InGaZnO$_{4}$ quenched into the amorphous state at 3 K ps⁻¹, In atom (with a share of the trapped electrons; neighbours O at 2.07, 2.10 and 2.36 Å; nearest metal In at 2.93 Å; 1.79 Å from the defect) at an O vacancy holding one H (charge -1; as H on metal; the missing O was bonded to 2 In and 1 Zn; nearest metals In at 1.8 Å, In at 1.8 Å, Zn at 2.0 Å, Ga at 3.0 Å and Ga at 3.4 Å) / LAK ΔSCF on r2SCAN geometries (remark: not checked against measurements; a learned potential made the glass; metals trap two of the electrons, and in HSE06 such forms are almost never as stable as charge +1; without the cell's charged background, about 0.2 eV higher per unit of positive charge) / core-level In 3d binding-energy shift (relative to its element's mean in the defect-free film): -0.49 eV